Relaxed structures from a DFT study of a neutral Pb atom on Si's site in clean Si(001)-2×1, with its top two layers of Ge

They can include metastable forms and reference structures, such as a clean host or a free molecule. Learned potentials proposed many of the starting structures, and made any amorphous part.

A slab (Ge32H32PbSi191), relaxed in r2SCAN+rVV10 with the first 64 atoms held:
256
Lattice="15.3748 0 0 0 15.3748 0 0 0 32.5" pbc="T T F"
H 1.133 1.922 6
H 2.711 1.922 6
H 4.977 1.922 6
H 6.554 1.922 6
H 8.82 1.922 6
H 10.398 1.922 6
H 12.664 1.922 6
H 14.242 1.922 6
H 1.133 5.766 6
H 2.711 5.766 6
H 4.977 5.766 6
H 6.554 5.766 6
H 8.82 5.766 6
H 10.398 5.766 6
H 12.664 5.766 6
H 14.242 5.766 6
H 1.133 9.609 6
H 2.711 9.609 6
H 4.977 9.609 6
H 6.554 9.609 6
H 8.82 9.609 6
H 10.398 9.609 6
H 12.664 9.609 6
H 14.242 9.609 6
H 1.133 13.453 6
H 2.711 13.453 6
H 4.977 13.453 6
H 6.554 13.453 6
H 8.82 13.453 6
H 10.398 13.453 6
H 12.664 13.453 6
H 14.242 13.453 6
Si 0 1.922 6.968
Si 3.844 1.922 6.968
Si 7.687 1.922 6.968
Si 11.531 1.922 6.968
Si 0 5.766 6.968
Si 3.844 5.766 6.968
Si 7.687 5.766 6.968
Si 11.531 5.766 6.968
Si 0 9.609 6.968
Si 3.844 9.609 6.968
Si 7.687 9.609 6.968
Si 11.531 9.609 6.968
Si 0 13.453 6.968
Si 3.844 13.453 6.968
Si 7.687 13.453 6.968
Si 11.531 13.453 6.968
Si 0 0 8.327
Si 3.844 0 8.327
Si 7.687 0 8.327
Si 11.531 0 8.327
Si 0 3.844 8.327
Si 3.844 3.844 8.327
Si 7.687 3.844 8.327
Si 11.531 3.844 8.327
Si 0 7.687 8.327
Si 3.844 7.687 8.327
Si 7.687 7.687 8.327
Si 11.531 7.687 8.327
Si 0 11.531 8.327
Si 3.844 11.531 8.327
Si 7.687 11.531 8.327
Si 11.531 11.531 8.327
Si 1.923 0 9.677
Si 5.766 0 9.688
Si 9.609 0 9.682
Si 13.452 0 9.687
Si 1.922 3.843 9.682
Si 5.765 3.843 9.687
Si 9.609 3.843 9.683
Si 13.453 3.843 9.687
Si 1.922 7.687 9.68
Si 5.766 7.687 9.687
Si 9.609 7.687 9.682
Si 13.453 7.687 9.687
Si 1.922 11.532 9.682
Si 5.765 11.532 9.687
Si 9.609 11.531 9.683
Si 13.453 11.532 9.687
Si 1.923 1.918 11.034
Si 5.766 1.921 11.049
Si 9.609 1.921 11.039
Si 13.452 1.921 11.049
Si 1.922 5.766 11.036
Si 5.766 5.766 11.048
Si 9.609 5.766 11.039
Si 13.453 5.765 11.047
Si 1.922 9.608 11.036
Si 5.766 9.609 11.047
Si 9.609 9.609 11.039
Si 13.453 9.609 11.047
Si 1.923 13.457 11.034
Si 5.766 13.453 11.049
Si 9.609 13.454 11.039
Si 13.452 13.453 11.049
Si 0.009 1.916 12.397
Si 3.836 1.918 12.399
Si 7.694 1.921 12.405
Si 11.524 1.921 12.404
Si 0.007 5.765 12.4
Si 3.837 5.767 12.4
Si 7.693 5.765 12.403
Si 11.526 5.766 12.402
Si 0.007 9.609 12.4
Si 3.837 9.608 12.4
Si 7.693 9.609 12.402
Si 11.526 9.61 12.402
Si 0.009 13.458 12.398
Si 3.836 13.457 12.399
Si 7.694 13.453 12.405
Si 11.524 13.454 12.404
Si 0.003 0 13.765
Si 3.832 0.001 13.765
Si 7.692 0 13.765
Si 11.518 0.001 13.767
Si 0.019 3.837 13.751
Si 3.831 3.842 13.752
Si 7.699 3.844 13.763
Si 11.524 3.844 13.762
Si 0.008 7.687 13.759
Si 3.833 7.688 13.762
Si 7.692 7.687 13.762
Si 11.522 7.688 13.761
Si 0.019 11.537 13.751
Si 3.832 11.534 13.752
Si 7.699 11.529 13.763
Si 11.524 11.531 13.762
Si 1.916 0 15.143
Si 5.762 0 15.109
Si 9.604 0 15.145
Si 13.446 0 15.111
Si 1.926 3.844 15.138
Si 5.759 3.839 15.09
Si 9.613 3.848 15.144
Si 13.466 3.831 15.087
Si 1.919 7.688 15.139
Si 5.762 7.687 15.105
Si 9.607 7.687 15.138
Si 13.454 7.687 15.101
Si 1.926 11.531 15.138
Si 5.759 11.535 15.09
Si 9.613 11.526 15.144
Si 13.466 11.543 15.087
Si 13.472 5.748 16.431
Si 5.757 5.754 16.444
Si 5.757 9.62 16.445
Si 13.472 9.626 16.432
Si 1.918 1.924 16.508
Si 5.758 1.928 16.454
Si 9.605 1.926 16.51
Si 13.448 1.925 16.46
Si 1.926 5.766 16.506
Si 9.612 5.774 16.513
Si 1.926 9.61 16.506
Si 9.612 9.601 16.513
Si 5.758 13.446 16.453
Si 9.605 13.449 16.51
Si 13.448 13.45 16.46
Si 1.918 13.451 16.508
Si 3.865 1.921 17.843
Si 7.653 1.937 17.839
Si 11.55 1.925 17.848
Si 15.345 1.927 17.844
Si 11.586 5.746 17.815
Si 3.872 5.768 17.845
Si 7.647 5.752 17.83
Si 15.353 5.762 17.84
Si 3.871 9.606 17.846
Si 7.648 9.623 17.831
Si 11.586 9.627 17.815
Si 15.353 9.614 17.84
Si 7.653 13.439 17.838
Si 11.55 13.449 17.848
Si 15.344 13.449 17.843
Si 3.865 13.453 17.843
Si 7.527 7.687 19.14
Si 11.784 7.687 19.104
Si 3.884 0 19.205
Si 7.631 0 19.169
Si 11.565 -0.001 19.207
Si 15.339 0 19.195
Si 3.867 3.846 19.2
Si 15.32 3.848 19.209
Si 7.632 3.852 19.221
Si 11.553 3.851 19.21
Si 0.01 7.688 19.196
Si 3.891 7.687 19.216
Si 3.867 11.53 19.2
Si 7.633 11.524 19.221
Si 11.554 11.523 19.211
Si 15.32 11.528 19.21
Si 9.576 -0.001 20.448
Si 1.921 0 20.482
Si 1.908 3.844 20.485
Si 9.595 3.806 20.502
Si 1.944 7.688 20.486
Si 1.909 11.533 20.484
Si 9.596 11.567 20.503
Si 5.776 0 20.632
Si 13.463 0 20.634
Si 5.737 3.843 20.648
Si 13.429 3.842 20.647
Pb 9.688 7.686 20.586
Si 5.738 11.532 20.648
Si 13.429 11.533 20.647
Si 5.755 7.688 20.668
Si 13.542 7.688 20.653
Si 1.912 1.921 21.817
Si 9.588 1.879 21.788
Si 1.924 5.765 21.818
Si 1.924 9.611 21.816
Si 1.913 13.454 21.819
Si 9.589 13.494 21.789
Si 5.763 1.917 22.018
Si 13.439 1.917 22.018
Si 5.77 5.756 22.044
Si 13.46 5.763 22.033
Si 5.771 9.62 22.044
Si 13.46 9.613 22.033
Si 5.763 13.458 22.019
Si 13.44 13.458 22.019
Si 9.607 5.531 22.066
Si 9.608 9.84 22.064
Ge 11.435 1.799 23.311
Ge 11.435 13.581 23.313
Ge 3.781 1.785 23.356
Ge 0.044 2.053 23.358
Ge 7.741 2.063 23.354
Ge 0.066 5.626 23.368
Ge 3.783 5.899 23.367
Ge 3.782 9.479 23.365
Ge 0.067 9.745 23.366
Ge 0.043 13.316 23.36
Ge 7.743 13.312 23.354
Ge 3.783 13.593 23.357
Ge 7.677 5.589 23.499
Ge 11.563 5.887 23.51
Ge 11.562 9.496 23.51
Ge 7.678 9.788 23.5
Ge 8.661 0.001 24.178
Ge 2.866 3.84 24.201
Ge 0.979 7.685 24.205
Ge 8.626 7.688 24.22
Ge 2.867 11.538 24.201
Ge 0.965 15.372 24.197
Ge 10.599 3.851 24.282
Ge 10.599 11.531 24.286
Ge 3.329 0.002 25.048
Ge 11.026 0.003 25.022
Ge 0.503 3.834 25.052
Ge 8.187 3.766 25.144
Ge 3.341 7.689 25.054
Ge 10.976 7.69 25.101
Ge 0.503 11.535 25.053
Ge 8.187 11.612 25.146

A slab (Ge32H32PbSi191), relaxed in r2SCAN+rVV10 with the first 64 atoms held:
256
Lattice="15.3748 0 0 0 15.3748 0 0 0 32.5" pbc="T T F"
H 1.133 1.922 6
H 2.711 1.922 6
H 4.977 1.922 6
H 6.554 1.922 6
H 8.82 1.922 6
H 10.398 1.922 6
H 12.664 1.922 6
H 14.242 1.922 6
H 1.133 5.766 6
H 2.711 5.766 6
H 4.977 5.766 6
H 6.554 5.766 6
H 8.82 5.766 6
H 10.398 5.766 6
H 12.664 5.766 6
H 14.242 5.766 6
H 1.133 9.609 6
H 2.711 9.609 6
H 4.977 9.609 6
H 6.554 9.609 6
H 8.82 9.609 6
H 10.398 9.609 6
H 12.664 9.609 6
H 14.242 9.609 6
H 1.133 13.453 6
H 2.711 13.453 6
H 4.977 13.453 6
H 6.554 13.453 6
H 8.82 13.453 6
H 10.398 13.453 6
H 12.664 13.453 6
H 14.242 13.453 6
Si 0 1.922 6.968
Si 3.844 1.922 6.968
Si 7.687 1.922 6.968
Si 11.531 1.922 6.968
Si 0 5.766 6.968
Si 3.844 5.766 6.968
Si 7.687 5.766 6.968
Si 11.531 5.766 6.968
Si 0 9.609 6.968
Si 3.844 9.609 6.968
Si 7.687 9.609 6.968
Si 11.531 9.609 6.968
Si 0 13.453 6.968
Si 3.844 13.453 6.968
Si 7.687 13.453 6.968
Si 11.531 13.453 6.968
Si 0 0 8.327
Si 3.844 0 8.327
Si 7.687 0 8.327
Si 11.531 0 8.327
Si 0 3.844 8.327
Si 3.844 3.844 8.327
Si 7.687 3.844 8.327
Si 11.531 3.844 8.327
Si 0 7.687 8.327
Si 3.844 7.687 8.327
Si 7.687 7.687 8.327
Si 11.531 7.687 8.327
Si 0 11.531 8.327
Si 3.844 11.531 8.327
Si 7.687 11.531 8.327
Si 11.531 11.531 8.327
Si 1.921 0 9.677
Si 5.766 0 9.687
Si 9.609 0 9.682
Si 13.452 0 9.688
Si 1.922 3.843 9.682
Si 5.766 3.843 9.687
Si 9.609 3.843 9.683
Si 13.453 3.843 9.687
Si 1.922 7.687 9.68
Si 5.766 7.687 9.687
Si 9.609 7.687 9.682
Si 13.453 7.687 9.687
Si 1.922 11.532 9.682
Si 5.766 11.532 9.687
Si 9.609 11.531 9.683
Si 13.453 11.532 9.687
Si 1.921 1.918 11.034
Si 5.767 1.921 11.049
Si 9.61 1.921 11.039
Si 13.452 1.921 11.049
Si 1.922 5.766 11.036
Si 5.765 5.765 11.047
Si 9.609 5.766 11.039
Si 13.453 5.766 11.047
Si 1.922 9.608 11.036
Si 5.765 9.609 11.047
Si 9.609 9.609 11.039
Si 13.453 9.609 11.048
Si 1.921 13.457 11.034
Si 5.767 13.453 11.049
Si 9.61 13.454 11.039
Si 13.452 13.453 11.049
Si 0.008 1.917 12.399
Si 3.835 1.917 12.398
Si 7.695 1.921 12.404
Si 11.525 1.922 12.405
Si 0.007 5.766 12.4
Si 3.837 5.766 12.4
Si 7.693 5.765 12.402
Si 11.526 5.766 12.402
Si 0.007 9.608 12.4
Si 3.837 9.61 12.4
Si 7.693 9.609 12.402
Si 11.526 9.61 12.403
Si 0.008 13.457 12.399
Si 3.835 13.459 12.397
Si 7.695 13.454 12.404
Si 11.525 13.454 12.405
Si 0.012 -0.001 13.765
Si 3.84 0 13.765
Si 7.701 -0.001 13.767
Si 11.526 0 13.765
Si 0.012 3.841 13.752
Si 3.825 3.838 13.751
Si 7.694 3.844 13.762
Si 11.519 3.845 13.763
Si 0.011 7.687 13.761
Si 3.835 7.688 13.759
Si 7.696 7.687 13.761
Si 11.526 7.688 13.762
Si 0.012 11.533 13.752
Si 3.825 11.538 13.751
Si 7.694 11.53 13.762
Si 11.519 11.53 13.763
Si 1.927 0 15.143
Si 5.772 0 15.111
Si 9.615 0 15.145
Si 13.456 0 15.109
Si 1.918 3.843 15.138
Si 5.752 3.831 15.087
Si 9.606 3.848 15.144
Si 13.46 3.839 15.09
Si 1.924 7.687 15.139
Si 5.765 7.687 15.101
Si 9.612 7.687 15.138
Si 13.456 7.687 15.105
Si 1.918 11.531 15.138
Si 5.752 11.544 15.087
Si 9.606 11.526 15.144
Si 13.46 11.536 15.09
Si 5.747 5.748 16.432
Si 13.462 5.755 16.444
Si 5.747 9.626 16.431
Si 13.462 9.62 16.444
Si 1.926 1.924 16.508
Si 5.771 1.925 16.46
Si 9.613 1.926 16.51
Si 13.46 1.928 16.454
Si 1.918 5.765 16.506
Si 9.607 5.774 16.513
Si 1.918 9.609 16.506
Si 9.607 9.601 16.513
Si 9.613 13.449 16.51
Si 13.46 13.446 16.454
Si 1.926 13.451 16.508
Si 5.77 13.45 16.46
Si 3.874 1.926 17.843
Si 7.668 1.926 17.848
Si 11.566 1.936 17.838
Si 15.353 1.922 17.843
Si 7.633 5.747 17.815
Si 3.865 5.762 17.84
Si 11.571 5.751 17.831
Si 15.347 5.769 17.845
Si 3.866 9.613 17.84
Si 7.633 9.628 17.815
Si 11.571 9.623 17.83
Si 15.347 9.607 17.845
Si 3.874 13.448 17.843
Si 7.668 13.45 17.848
Si 11.565 13.438 17.838
Si 15.353 13.454 17.843
Si 7.435 7.688 19.104
Si 11.692 7.687 19.139
Si 3.88 0 19.195
Si 7.653 0 19.207
Si 11.588 0 19.168
Si 15.334 0 19.205
Si 3.898 3.847 19.209
Si 15.351 3.846 19.2
Si 7.665 3.851 19.211
Si 11.586 3.851 19.221
Si 3.833 7.687 19.196
Si 15.328 7.688 19.216
Si 3.898 11.527 19.209
Si 7.665 11.523 19.21
Si 11.586 11.523 19.221
Si 15.351 11.53 19.2
Si 9.643 -0.001 20.447
Si 1.923 0.001 20.482
Si 1.935 3.843 20.484
Si 9.623 3.806 20.503
Si 1.9 7.688 20.486
Si 1.935 11.532 20.484
Si 9.623 11.568 20.503
Si 5.755 -0.001 20.634
Si 13.442 0 20.632
Si 5.789 3.842 20.646
Si 13.481 3.844 20.648
Pb 9.532 7.687 20.585
Si 5.789 11.533 20.646
Si 13.481 11.532 20.648
Si 5.677 7.687 20.652
Si 13.464 7.687 20.668
Si 1.932 1.922 21.818
Si 9.63 1.878 21.788
Si 1.92 5.765 21.816
Si 1.92 9.61 21.817
Si 1.932 13.454 21.817
Si 9.63 13.495 21.787
Si 5.779 1.917 22.018
Si 13.455 1.917 22.019
Si 5.758 5.762 22.033
Si 13.447 5.756 22.044
Si 5.758 9.613 22.033
Si 13.447 9.619 22.044
Si 5.779 13.457 22.018
Si 13.455 13.458 22.019
Si 9.609 5.533 22.064
Si 9.61 9.841 22.065
Ge 7.784 1.796 23.311
Ge 7.784 13.578 23.311
Ge 0.062 1.782 23.356
Ge 3.8 2.056 23.359
Ge 11.476 2.064 23.354
Ge 3.777 5.628 23.367
Ge 0.062 5.897 23.366
Ge 0.061 9.476 23.366
Ge 3.777 9.747 23.367
Ge 3.8 13.319 23.36
Ge 11.476 13.313 23.353
Ge 0.062 13.591 23.356
Ge 11.54 5.59 23.499
Ge 7.655 5.883 23.509
Ge 7.656 9.492 23.509
Ge 11.541 9.788 23.499
Ge 2.879 0 24.197
Ge 10.556 0.001 24.177
Ge 0.977 3.837 24.201
Ge 2.865 7.687 24.206
Ge 10.59 7.689 24.22
Ge 0.977 11.536 24.201
Ge 8.618 3.847 24.284
Ge 8.617 11.527 24.286
Ge 0.515 -0.001 25.047
Ge 8.191 0 25.021
Ge 3.34 3.837 25.052
Ge 11.03 3.766 25.144
Ge 0.503 7.687 25.053
Ge 8.24 7.687 25.102
Ge 3.341 11.537 25.053
Ge 11.031 11.612 25.144

A slab (Ge32H32PbSi191), relaxed in r2SCAN+rVV10 with the first 64 atoms held:
256
Lattice="15.3748 0 0 0 15.3748 0 0 0 32.5" pbc="T T F"
H 1.133 1.922 6
H 2.711 1.922 6
H 4.977 1.922 6
H 6.554 1.922 6
H 8.82 1.922 6
H 10.398 1.922 6
H 12.664 1.922 6
H 14.242 1.922 6
H 1.133 5.766 6
H 2.711 5.766 6
H 4.977 5.766 6
H 6.554 5.766 6
H 8.82 5.766 6
H 10.398 5.766 6
H 12.664 5.766 6
H 14.242 5.766 6
H 1.133 9.609 6
H 2.711 9.609 6
H 4.977 9.609 6
H 6.554 9.609 6
H 8.82 9.609 6
H 10.398 9.609 6
H 12.664 9.609 6
H 14.242 9.609 6
H 1.133 13.453 6
H 2.711 13.453 6
H 4.977 13.453 6
H 6.554 13.453 6
H 8.82 13.453 6
H 10.398 13.453 6
H 12.664 13.453 6
H 14.242 13.453 6
Si 0 1.922 6.968
Si 3.844 1.922 6.968
Si 7.687 1.922 6.968
Si 11.531 1.922 6.968
Si 0 5.766 6.968
Si 3.844 5.766 6.968
Si 7.687 5.766 6.968
Si 11.531 5.766 6.968
Si 0 9.609 6.968
Si 3.844 9.609 6.968
Si 7.687 9.609 6.968
Si 11.531 9.609 6.968
Si 0 13.453 6.968
Si 3.844 13.453 6.968
Si 7.687 13.453 6.968
Si 11.531 13.453 6.968
Si 0 0 8.327
Si 3.844 0 8.327
Si 7.687 0 8.327
Si 11.531 0 8.327
Si 0 3.844 8.327
Si 3.844 3.844 8.327
Si 7.687 3.844 8.327
Si 11.531 3.844 8.327
Si 0 7.687 8.327
Si 3.844 7.687 8.327
Si 7.687 7.687 8.327
Si 11.531 7.687 8.327
Si 0 11.531 8.327
Si 3.844 11.531 8.327
Si 7.687 11.531 8.327
Si 11.531 11.531 8.327
Si 5.766 -0.001 9.688
Si 9.609 -0.001 9.683
Si 1.921 3.843 9.682
Si 5.765 3.843 9.688
Si 9.609 3.843 9.683
Si 13.454 3.843 9.687
Si 1.921 7.688 9.682
Si 5.766 7.688 9.688
Si 9.609 7.688 9.683
Si 13.454 7.688 9.687
Si 1.919 11.536 9.679
Si 5.766 11.532 9.688
Si 9.608 11.532 9.683
Si 13.455 11.536 9.684
Si 1.92 15.37 9.679
Si 13.455 15.37 9.684
Si 1.914 1.915 11.031
Si 5.765 1.92 11.049
Si 9.609 1.92 11.04
Si 13.461 1.915 11.039
Si 1.92 5.766 11.038
Si 5.764 5.766 11.048
Si 9.611 5.766 11.04
Si 13.455 5.766 11.048
Si 1.914 9.617 11.03
Si 5.765 9.611 11.049
Si 9.609 9.611 11.04
Si 13.461 9.616 11.039
Si 1.922 13.453 11.043
Si 9.609 13.453 11.043
Si 5.766 13.453 11.052
Si 13.453 13.453 11.052
Si 0.005 1.919 12.405
Si 3.827 1.908 12.388
Si 7.692 1.922 12.407
Si 11.538 1.908 12.388
Si 0.006 5.765 12.406
Si 3.835 5.767 12.402
Si 7.692 5.765 12.402
Si 11.529 5.766 12.402
Si 0.006 9.612 12.405
Si 3.827 9.624 12.388
Si 7.692 9.609 12.407
Si 11.538 9.623 12.388
Si 0.006 13.452 12.407
Si 3.839 13.453 12.408
Si 7.692 13.452 12.409
Si 11.525 13.453 12.408
Si 3.819 3.825 13.738
Si 11.544 3.825 13.739
Si 3.814 7.708 13.739
Si 11.54 7.707 13.74
Si 3.832 -0.001 13.768
Si 7.692 0.001 13.769
Si 11.521 0 13.768
Si 0.012 3.841 13.766
Si 7.698 3.847 13.766
Si 0.007 7.689 13.765
Si 7.693 7.684 13.765
Si 0.011 11.531 13.768
Si 3.838 11.532 13.768
Si 7.698 11.53 13.771
Si 11.526 11.532 13.767
Si 0.006 15.373 13.768
Si 5.762 0.001 15.114
Si 9.605 0.001 15.147
Si 1.925 3.842 15.144
Si 5.74 3.82 15.074
Si 9.64 3.819 15.109
Si 13.458 3.842 15.109
Si 1.918 7.688 15.145
Si 5.736 7.715 15.074
Si 9.633 7.712 15.109
Si 13.453 7.689 15.109
Si 1.926 11.531 15.147
Si 5.768 11.53 15.116
Si 9.613 11.53 15.148
Si 13.457 11.532 15.112
Si 1.918 15.373 15.147
Si 13.451 15.373 15.112
Si 5.594 5.768 16.343
Si 9.779 5.766 16.394
Si 1.921 1.921 16.513
Si 5.759 1.924 16.469
Si 9.609 1.924 16.517
Si 13.454 1.921 16.464
Si 1.902 5.764 16.517
Si 13.478 5.765 16.465
Si 1.922 9.609 16.513
Si 5.763 9.608 16.473
Si 9.611 9.608 16.518
Si 13.455 9.61 16.464
Si 1.923 13.452 16.517
Si 5.767 13.454 16.471
Si 9.609 13.453 16.516
Si 13.453 13.452 16.469
Si 11.557 1.916 17.849
Si 11.559 9.61 17.849
Si 3.864 1.916 17.854
Si 7.657 1.883 17.854
Si 15.349 1.922 17.85
Si 3.828 5.769 17.855
Pb 7.663 5.768 17.873
Si 11.602 5.767 17.853
Si 15.352 5.76 17.857
Si 3.866 9.61 17.855
Si 15.351 9.61 17.85
Si 7.662 9.658 17.86
Si 15.35 13.448 17.855
Si 3.87 13.456 17.856
Si 7.664 13.452 17.859
Si 11.555 13.454 17.853
Si 3.894 0 19.224
Si 11.579 0 19.218
Si 15.35 0 19.208
Si 3.872 3.838 19.21
Si 11.551 3.837 19.205
Si 15.323 3.837 19.221
Si 3.901 7.693 19.221
Si 11.583 7.694 19.216
Si 15.354 7.688 19.209
Si 3.868 11.533 19.213
Si 11.553 11.53 19.209
Si 15.323 11.526 19.22
Si 7.635 11.554 19.231
Si 7.659 15.358 19.215
Si 7.629 3.662 19.36
Si 7.669 7.875 19.359
Si 1.931 0.001 20.5
Si 9.619 0.01 20.499
Si 1.913 3.84 20.498
Si 9.622 3.813 20.542
Si 1.937 7.691 20.499
Si 1.911 11.53 20.499
Si 9.602 11.534 20.507
Si 13.425 3.835 20.65
Si 9.658 7.73 20.554
Si 13.476 7.686 20.649
Si 13.427 11.525 20.649
Si 13.473 15.373 20.647
Si 5.783 0 20.663
Si 5.71 3.81 20.707
Si 5.76 7.722 20.707
Si 5.737 11.534 20.664
Si 1.927 1.92 21.84
Si 1.922 5.765 21.827
Si 9.602 5.769 21.831
Si 1.93 9.611 21.839
Si 1.915 13.453 21.833
Si 9.606 13.463 21.822
Si 9.642 1.904 21.882
Si 9.645 9.645 21.896
Si 13.449 1.914 22.037
Si 5.768 5.765 22.047
Si 13.449 5.76 22.025
Si 13.456 9.605 22.035
Si 13.444 13.449 22.023
Si 5.757 13.455 22.046
Si 5.743 1.898 22.084
Si 5.742 9.634 22.082
Ge 11.504 1.743 23.428
Ge 3.769 1.76 23.42
Ge 0.054 2.057 23.371
Ge 7.747 2.054 23.396
Ge 0.052 5.629 23.365
Ge 7.748 5.635 23.383
Ge 3.781 5.893 23.378
Ge 11.47 5.872 23.365
Ge 3.77 9.487 23.418
Ge 11.52 9.46 23.441
Ge 0.058 9.744 23.373
Ge 7.742 9.761 23.403
Ge 0.041 13.318 23.366
Ge 7.748 13.324 23.371
Ge 3.772 13.582 23.385
Ge 11.463 13.564 23.357
Ge 2.858 3.836 24.221
Ge 10.572 3.811 24.224
Ge 0.965 7.684 24.215
Ge 8.662 7.697 24.218
Ge 2.832 11.538 24.238
Ge 10.578 11.508 24.24
Ge 0.953 15.37 24.219
Ge 8.669 15.373 24.234
Ge 0.491 3.847 25.06
Ge 8.207 3.849 25.073
Ge 11.025 7.642 25.074
Ge 3.323 7.672 25.077
Ge 0.465 11.538 25.066
Ge 8.203 11.552 25.082
Ge 3.304 15.349 25.094
Ge 11.037 15.316 25.096
